DFT results

CuO (P42/mmc), neutral O vacancy, 32-atom cell by PBEsol → density of states within about 0.4 eV of the Fermi level 0.574 states/eV per atom
Co4MoTa (F-43m), Au(Co) defect, sublattice concentration 1/16 by r²SCAN → density of states within about 0.4 eV of the Fermi level 1.424 states/eV per atom
C16 NiZr2, neutral C(i) defect, 24-atom host supercell by PW91 → density of states within about 0.4 eV of the Fermi level 1.107 states/eV per atom
NbSi6Ta2 (C222) by WC → density of states within about 0.4 eV of the Fermi level 0.313 states/eV per atom
cubic Laves phase Co2Ti, neutral Ti(Co) defect, 24-atom host supercell by r²SCAN → density of states within about 0.4 eV of the Fermi level 1.240 states/eV per atom
As2CoNi (0 0 1) surface (Pnnm), thickness t = 7.2 Å by LDA → density of states within about 0.4 eV of the Fermi level 0.669 states/eV per atom
NbS6W2, Bi(S) defect (next to 1 Nb and 2 W) in a sheet, sublattice concentration 1/30 by r²SCAN+D3(BJ) → density of states within about 0.4 eV of the Fermi level 0.301 states/eV per atom
As2CoLi2Mn (P-4m2), Zn(Li) defect, sublattice concentration 1/8 by PBE (remark: doubtful) → density of states within about 0.4 eV of the Fermi level 0.582 states/eV per atom, spin polarisation near the Fermi level -4.87 %, net spin moment of the cell 6.382 μB, largest spin moment on one atom 2.382 μB
N2NbTa (P-6m2), substitutional vanadium impurity at the tantalum site, sublattice concentration 1/9 by PBEsol → density of states within about 0.4 eV of the Fermi level 0.207 states/eV per atom
LaMnSi (P4/nmm), neutral V(Mn) defect, 24-atom host supercell by PBE → density of states within about 0.4 eV of the Fermi level 0.912 states/eV per atom, spin polarisation near the Fermi level -30.10 %, net spin moment of the cell 12.56 μB, largest spin moment on one atom 2.312 μB
TiRu3O8 (Immm) by PBEsol → density of states within about 0.4 eV of the Fermi level 0.616 states/eV per atom
RuIr (P4/mmm) by PBE → density of states within about 0.4 eV of the Fermi level 0.907 states/eV per atom
N2TiW (P-6m2), Bi(W) defect, sublattice concentration 1/9 by PBEsol → density of states within about 0.4 eV of the Fermi level 0.350 states/eV per atom
Ti3HfCN3 (R3m) by r²SCAN+SOC → density of states within about 0.4 eV of the Fermi level 0.348 states/eV per atom
hexagonal B2Re by BLYP → density of states within about 0.4 eV of the Fermi level 0.223 states/eV per atom
tetragonal As2BaFe2 by AM05 → density of states within about 0.4 eV of the Fermi level 0.862 states/eV per atom
Ba2HfRuO6 (P4/mmm), F substituting for O (next to 2 Ru), 8.33% F by r²SCAN (remark: not the ground state) → density of states within about 0.4 eV of the Fermi level 0.184 states/eV per atom
B2Nb (Cmmm) by PBE → density of states within about 0.4 eV of the Fermi level 0.335 states/eV per atom
CaMn2Se4 (Fd-3m) by vdW-DF (remark: not the ground state) → density of states within about 0.4 eV of the Fermi level 0.505 states/eV per atom, spin polarisation near the Fermi level 85.87 %, largest spin moment on one atom 3.823 μB
PtSbSr (P-6m2), (0001) biaxial strain ε∥ = +0.75%, ordered-cell indexing by AM05 → density of states within about 0.4 eV of the Fermi level 0.479 states/eV per atom
CGeSi2 (R3m), neutral V(Si) defect (4-fold site), 28-atom host supercell by r²SCAN → density of states within about 0.4 eV of the Fermi level 0.076 states/eV per atom
MoNi4V (C2/m) by revPBE → density of states within about 0.4 eV of the Fermi level 0.828 states/eV per atom
Pt8S4SbSe11 (P3m1) by r²SCAN+SOC → density of states within about 0.4 eV of the Fermi level 0.216 states/eV per atom
TaMo (Pm-3m) by revPBE → density of states within about 0.4 eV of the Fermi level 0.733 states/eV per atom